According to ωB97M-V/SMD//B3LYP-D4 with 12 explicit outer waters, the acid dissociation [Cd(C₆H₅N₃)(H₂O)₅]²⁺ ⇌ [Cd(C₆H₄N₃)(H₂O)₅]⁺ + H⁺ in water (ligand, in any protonation state: benzotriazole) (remark: this method missed its lab check; the method's mean absolute error on like measurements is 1.6 log units) has a pKa (25 °C) of 6.5 and a standard Gibbs free energy of reaction at 25 °C of 36.9 kJ mol⁻¹.
At the PBE0-D3(BJ)/SMD//B3LYP-D4 with 12 explicit outer waters level, the aqueous equilibrium [Ni(NH3)(H2O)5]²⁺ ⇌ [Ni(NH3)(OH)(H2O)4]⁺ + H⁺ (remark: the same calculation in ωB97M-V/SMD missed its lab check; the method's mean absolute error on like measurements is 2.2 log units) shows a pKa (25 °C) of 6.0.
According to DLPNO-CCSD(T)/CBS//B3LYP-D4 plus ωB97M-V/SMD solvation with no outer waters and a literature proton hydration energy, the protolysis of C₄H₅O₅⁻ in water (C₄H₅O₅⁻ ⇌ C₄H₄O₅²⁻ + H⁺) (ligand, in any protonation state: L-malate) (remark: the same calculation in ωB97M-V/SMD missed its lab check; the method's mean absolute error on like measurements is 3.2 log units) has a pKa (25 °C) of 11.3.
According to ωB97M-V/SMD//B3LYP-D4 with 12 explicit outer waters plus a DLPNO-CCSD(T) correction found without them, the aqueous equilibrium [Sn(OH)4(H2O)2] ⇌ [Sn(OH)5(H2O)]⁻ + H⁺ (remark: the same calculation in ωB97M-V/SMD missed its lab check; the method's mean absolute error on like measurements is 1.9 log units) has a pKa (25 °C) of 6.4.
According to ωB97M-V/SMD//B3LYP-D4 with no outer waters and a literature proton hydration energy, the acid dissociation [Ta(OH)₃(H₂O)₃]²⁺ ⇌ [Ta(OH)₄(H₂O)₂]⁺ + H⁺ in water (remark: this method missed its lab check; the method's mean absolute error on like measurements is 4.1 log units) has a pKa (25 °C) of -9.5 and a standard Gibbs free energy of reaction at 25 °C of -54.0 kJ mol⁻¹.
At the ωB97M-V/C-PCM//B3LYP-D4 with no outer waters and a literature proton hydration energy level, the conversion of aqueous [ZrF(OH)(H₂O)₆]²⁺ to [ZrF(OH)₂(H₂O)₄]⁺ and H⁺ accompanied by loss of one H₂O (remark: the same calculation in ωB97M-V/SMD missed its lab check) shows a pKa (25 °C) of -8.0.
At the PBE0-D3(BJ)/SMD//B3LYP-D4 with no outer waters and a literature proton hydration energy level, H⁺ release by N₂H₅⁺ in water to form its conjugate base N₂H₄ (ligand, in any protonation state: hydrazine) (remark: the same calculation in ωB97M-V/SMD missed its lab check; the method's mean absolute error on like measurements is 3.8 log units) shows a pKa (25 °C) of 8.3.
At the ωB97M-V/SMD//B3LYP-D4 with no outer waters and a literature proton hydration energy level, the reaction [Si(C₆H₄O₂)(OH)₃]⁻(aq) ⇌ [SiO(C₆H₄O₂)(OH)₂]²⁻(aq) + H⁺(aq) (ligand, in any protonation state: catecholate) (remark: this method missed its lab check; the method's mean absolute error on like measurements is 4.1 log units) shows a pKa (25 °C) of 20.2 and a standard Gibbs free energy of reaction at 25 °C of 115.4 kJ mol⁻¹.
At the r2SCAN-D4/SMD//B3LYP-D4 with 12 explicit outer waters level, [Te(OH)₆] = [TeO(OH)₅]⁻ + H⁺ in aqueous solution (remark: the same calculation in ωB97M-V/SMD missed its lab check; the method's mean absolute error on like measurements is 2.6 log units) shows a pKa (25 °C) of 4.5.
At the LC-ωPBE-D3(BJ)/SMD//B3LYP-D4 with no outer waters and a literature proton hydration energy level, [NbOF₃(H₂O)₂] = [NbOF₃(OH)(H₂O)]⁻ + H⁺ in aqueous solution (remark: the same calculation in ωB97M-V/SMD missed its lab check; the method's mean absolute error on like measurements is 4.1 log units) shows a pKa (25 °C) of 1.8.
According to PBE0-D3(BJ)/SMD//B3LYP-D4 with 12 explicit outer waters, the acid dissociation [TiO(C₂H₄O₂)(H₂O)₄]²⁺ ⇌ [TiO(C₂H₃O₂)(H₂O)₄]⁺ + H⁺ in water (ligand, in any protonation state: acetate) (remark: the same calculation in ωB97M-V/SMD missed its lab check; the method's mean absolute error on like measurements is 2.2 log units) has a pKa (25 °C) of -1.4.
At the r2SCAN-D4/SMD//B3LYP-D4 with 12 explicit outer waters level, [SnF₂(H₂O)] = [SnF₂(OH)]⁻ + H⁺ in aqueous solution (remark: the same calculation in ωB97M-V/SMD missed its lab check; the method's mean absolute error on like measurements is 2.6 log units) shows a pKa (25 °C) of 4.0.
At the ωB97M-V/SMD//B3LYP-D4 with 12 explicit outer waters plus a DLPNO-CCSD(T) correction found without them level, the reaction [Pd(OH)₃(H₂O)]⁻(aq) ⇌ [Pd(OH)₄]²⁻(aq) + H⁺(aq) (remark: the same calculation in ωB97M-V/SMD missed its lab check; the method's mean absolute error on like measurements is 1.9 log units) shows a pKa (25 °C) of 12.4.
According to ωB97M-V/SMD//B3LYP-D4 with 12 explicit outer waters, the proton dissociation step [Fe(NH₂OH)(H₂O)₅]^3+ <=> [Fe(NH₂O)(H₂O)₅]^2+ + H^+ in water (ligand, in any protonation state: hydroxylamine) (remark: this method missed its lab check; the method's mean absolute error on like measurements is 1.6 log units; a ligand is largely a radical, so the oxidation state is only formal) has a pKa (25 °C) of 1.3 and a standard Gibbs free energy of reaction at 25 °C of 7.4 kJ mol⁻¹.
At the r2SCAN-D4/SMD//B3LYP-D4 with 12 explicit outer waters level, [RuO(OH)₄] = [RuO₃(OH)(H₂O)]⁻ + H⁺ in aqueous solution (remark: the same calculation in ωB97M-V/SMD missed its lab check; the method's mean absolute error on like measurements is 2.6 log units; a structure keeps a stray imaginary mode) shows a pKa (25 °C) of 1.6.
According to DLPNO-CCSD(T)/CBS//B3LYP-D4 plus ωB97M-V/SMD solvation with no outer waters and a literature proton hydration energy, the conversion of [MoO₂(OH)₂(H₂O)] to [MoO₃(OH)]⁻ in water by H⁺ dissociation coupled with H₂O elimination (remark: the same calculation in ωB97M-V/SMD missed its lab check; the method's mean absolute error on like measurements is 4.4 log units) has a pKa (25 °C) of -1.0.
According to ωB97M-V/SMD//B3LYP-D4 with 12 explicit outer waters, the proton dissociation step [In(C₂H₃N₃)(H₂O)₅]^3+ <=> [In(C₂H₃N₃)(OH)(H₂O)₄]^2+ + H^+ in water (ligand, in any protonation state: 1,2,4-triazole) (remark: this method missed its lab check; the method's mean absolute error on like measurements is 1.6 log units; a structure keeps a stray imaginary mode) has a pKa (25 °C) of 3.7 and a standard Gibbs free energy of reaction at 25 °C of 21.2 kJ mol⁻¹.
At the r2SCAN-D4/SMD//B3LYP-D4 with 12 explicit outer waters level, the aqueous deprotonation reaction [In(C₆H₄O₂)(H₂O)₄]⁺ → [In(C₆H₄O₂)(OH)(H₂O)₃] + H⁺ (ligand, in any protonation state: catecholate) (remark: the same calculation in ωB97M-V/SMD missed its lab check; the method's mean absolute error on like measurements is 2.6 log units) shows a pKa (25 °C) of 3.2.
According to DLPNO-CCSD(T)/CBS//B3LYP-D4 plus ωB97M-V/SMD solvation with no outer waters and a literature proton hydration energy, the aqueous equilibrium [Zr(H2O)8]⁴⁺ ⇌ [Zr(OH)(H2O)6]³⁺ + H2O + H⁺ (remark: the same calculation in ωB97M-V/SMD missed its lab check; the method's mean absolute error on like measurements is 4.4 log units) has a pKa (25 °C) of -7.8.
At the r2SCAN-D4/SMD//B3LYP-D4 with 12 explicit outer waters level, the aqueous deprotonation reaction [CrF₂(H₂O)₄]⁺ → [CrF₂(OH)(H₂O)₃] + H⁺ (remark: the same calculation in ωB97M-V/SMD missed its lab check; the method's mean absolute error on like measurements is 2.6 log units) shows a pKa (25 °C) of 1.4.
According to ωB97M-V/SMD//B3LYP-D4 with no outer waters and a literature proton hydration energy, the acid dissociation [In(C₂H₇O₇P₂)(H₂O)₄]²⁺ ⇌ [In(C₂H₆O₇P₂)(H₂O)₄]⁺ + H⁺ in water (ligand, in any protonation state: 1-hydroxyethane-1,1-diphosphonate) (remark: this method missed its lab check; the method's mean absolute error on like measurements is 4.1 log units) has a pKa (25 °C) of -6.0 and a standard Gibbs free energy of reaction at 25 °C of -34.0 kJ mol⁻¹.
At the ωB97M-V/SMD//B3LYP-D4 with 12 explicit outer waters plus a DLPNO-CCSD(T) correction found without them level, the reaction [CrO₃(OH)]⁻(aq) ⇌ [CrO₄]²⁻(aq) + H⁺(aq) (remark: the same calculation in ωB97M-V/SMD missed its lab check; the method's mean absolute error on like measurements is 1.9 log units; a large T1 diagnostic) shows a pKa (25 °C) of 7.7.
According to DLPNO-CCSD(T)/CBS//B3LYP-D4 plus ωB97M-V/SMD solvation with no outer waters and a literature proton hydration energy, the acid dissociation [Pb(NH₃)₂(H₂O)₂]²⁺ ⇌ [Pb(NH₃)₂(OH)(H₂O)]⁺ + H⁺ in water (remark: the same calculation in ωB97M-V/SMD missed its lab check; the method's mean absolute error on like measurements is 4.4 log units) has a pKa (25 °C) of 7.9.
According to ωB97M-V/C-PCM//B3LYP-D4 with no outer waters and a literature proton hydration energy, H⁺ release by C₇H₇N₂⁺ in water to form its conjugate base C₇H₆N₂ (ligand, in any protonation state: benzimidazole) (remark: the same calculation in ωB97M-V/SMD missed its lab check) has a pKa (25 °C) of 2.3.
According to PBE0-D3(BJ)/SMD//B3LYP-D4 with 12 explicit outer waters, the aqueous deprotonation reaction [Mg(H₂PO₄)(H₂O)₅]⁺ → [Mg(HPO₄)(H₂O)₅] + H⁺ (ligand, in any protonation state: phosphate) (remark: the same calculation in ωB97M-V/SMD missed its lab check; the method's mean absolute error on like measurements is 2.2 log units) has a pKa (25 °C) of 2.9.
According to DLPNO-CCSD(T)/CBS//B3LYP-D4 plus ωB97M-V/SMD solvation with no outer waters and a literature proton hydration energy, the conversion of aqueous [Y(OH)(H₂O)₇]²⁺ to [Y(OH)₂(H₂O)₅]⁺ and H⁺ accompanied by loss of one H₂O (remark: the same calculation in ωB97M-V/SMD missed its lab check; the method's mean absolute error on like measurements is 4.4 log units) has a pKa (25 °C) of 9.5.
At the r2SCAN-D4/SMD//B3LYP-D4 with 12 explicit outer waters level, the aqueous deprotonation reaction [Cu(HO₂)(H₂O)₄]⁺ → [Cu(HO₂)(OH)(H₂O)₃] + H⁺ (ligand, in any protonation state: peroxide) (remark: the same calculation in ωB97M-V/SMD missed its lab check; the method's mean absolute error on like measurements is 2.6 log units) shows a pKa (25 °C) of 4.2.
According to r2SCAN-D4/SMD//B3LYP-D4 with 12 explicit outer waters, the reaction [MoO₂(C₄H₄O₆)(OH)(H₂O)]⁻(aq) ⇌ [MoO₂(C₄H₃O₆)(OH)(H₂O)]²⁻(aq) + H⁺(aq) (ligand, in any protonation state: L-tartrate) (remark: the same calculation in ωB97M-V/SMD missed its lab check; the method's mean absolute error on like measurements is 2.6 log units) has a pKa (25 °C) of -1.4.
According to ωB97M-V/C-PCM//B3LYP-D4 with no outer waters and a literature proton hydration energy, the aqueous equilibrium [Ce(H2PO4)(H2O)7]²⁺ + H2O ⇌ [Ce(HPO4)(H2O)8]⁺ + H⁺ (ligand, in any protonation state: phosphate) (remark: the same calculation in ωB97M-V/SMD missed its lab check) has a pKa (25 °C) of -4.3.
According to PBE0-D3(BJ)/SMD//B3LYP-D4 with 12 explicit outer waters, [FeF₃(H₂O)₃] = [FeF₃(OH)(H₂O)₂]⁻ + H⁺ in aqueous solution (remark: the same calculation in ωB97M-V/SMD missed its lab check; the method's mean absolute error on like measurements is 2.2 log units) has a pKa (25 °C) of 4.7.
At the PBE0-D3(BJ)/SMD//B3LYP-D4 with no outer waters and a literature proton hydration energy level, the acid dissociation [Ru(HSO₄)(H₂O)₅]²⁺ ⇌ [Ru(SO₄)(H₂O)₅]⁺ + H⁺ in water (ligand, in any protonation state: sulfate) (remark: the same calculation in ωB97M-V/SMD missed its lab check; the method's mean absolute error on like measurements is 4.1 log units) shows a pKa (25 °C) of -9.9.
At the ωB97M-V/SMD//B3LYP-D4 with 12 explicit outer waters level, the acid dissociation [Mn(C₃H₄N₂)(H₂O)₅]²⁺ ⇌ [Mn(C₃H₄N₂)(OH)(H₂O)₄]⁺ + H⁺ in water (ligand, in any protonation state: imidazole) (remark: this method missed its lab check; the method's mean absolute error on like measurements is 1.6 log units) shows a pKa (25 °C) of 7.7 and a standard Gibbs free energy of reaction at 25 °C of 43.7 kJ mol⁻¹.